r2SCAN+rVV10 predicts that MgSb₂S₄ (space group #12) has an average partial charge on magnesium by Bader partitioning of 1.70 e, an average partial charge on antimony by Bader partitioning of 1.28 e and an average partial charge on sulfur by Bader partitioning of -1.06 e.